First-principles data

| Formula | Case | Functional | Remark | Result |
|---|---|---|---|---|
| NH2NH* → NHNH* + H* on Mo(111) | - | harmonic transition-state theory on optB88-vdW//rev-vdW-DF2 | the same calculation in rev-vdW-DF2 missed its lab check on barriers | decadic logarithm of the forward rate coefficient in s⁻¹ at 200 °C 5.8; decadic logarithm of the forward rate coefficient in s⁻¹ at 300 °C 7.1; decadic logarithm of the forward rate coefficient in s⁻¹ at 400 °C 8.0; lg(k_rev/s⁻¹) at 300 °C, site-normalised, unit coverages 4.0 |
| RuO(acac)(ad) → Ru(acac)(ad) + O(ad) on ruthenium (10-11) | acac: acetylacetonate | harmonic transition-state theory on r2SCAN+rVV10//rev-vdW-DF2 | the same calculation in rev-vdW-DF2 missed its lab check on barriers | decadic logarithm of the forward rate coefficient in s⁻¹ at 200 °C 9.0; decadic logarithm of the forward rate coefficient in s⁻¹ at 300 °C 9.7; decadic logarithm of the forward rate coefficient in s⁻¹ at 400 °C 10.2 |